Computed values

Bi2YO4I (P4/mmm, #123) | r²SCAN | electron polaron coupling constant α: 1.22 | polaron binding energy E_pol (electron): 51 meV | effective mass of the electron polaron: 0.29 m_0 | effective longitudinal optical phonon frequency: 42 meV
SrCaAuSb (F-43m) | r2SCAN+rVV10 and r2SCAN | electron polaron coupling constant α: 0.209 | polaron binding energy E_pol (electron): 4.2 meV | effective mass of the electron polaron: 0.17 m_0 | valence-band Fröhlich constant: 0.157 | hole polaron binding energy: 3.1 meV | polaron-renormalized hole effective mass: 0.13 m_0
AgInTeSe (Cc) | r2SCAN+rVV10 and r2SCAN | electron polaron coupling constant α: 0.157 | polaron binding energy E_pol (electron): 3.4 meV | effective mass of the electron polaron: 0.063 m_0 | valence-band Fröhlich constant: 0.335 | hole polaron binding energy: 7.4 meV | effective longitudinal optical phonon frequency: 22 meV
(C4H10N2)(C6H6O2) (P-1, #2) | r2SCAN+rVV10 and r2SCAN | electron polaron coupling constant α: 2.61 | polaron binding energy E_pol (electron): 168 meV | valence-band Fröhlich constant: 3.78 | effective longitudinal optical phonon frequency: 63 meV
Al2Cs2As2O7 (Imm2, #44) | r²SCAN | electron polaron coupling constant α: 4.80 | polaron binding energy E_pol (electron): 173 meV | valence-band Fröhlich constant: 11.8 | effective longitudinal optical phonon frequency: 34 meV
SrAl2Si2O8 (C2/c) | r²SCAN | electron polaron coupling constant α: 3.24 | polaron binding energy E_pol (electron): 170 meV | effective mass of the electron polaron: 0.94 m_0 | effective longitudinal optical phonon frequency: 50 meV
Ag2Sr2SeSF2 (P4mm, #99) | r²SCAN | electron polaron coupling constant α: 2.02 | polaron binding energy E_pol (electron): 55 meV | effective mass of the electron polaron: 0.50 m_0 | valence-band Fröhlich constant: 4.21 | hole polaron binding energy: 123 meV | effective longitudinal optical phonon frequency: 26 meV
monazite NdPO4 | r²SCAN | electron polaron coupling constant α: 3.99 | polaron binding energy E_pol (electron): 244 meV | effective mass of the electron polaron: 4.0 m_0 | valence-band Fröhlich constant: 6.57 | effective longitudinal optical phonon frequency: 58 meV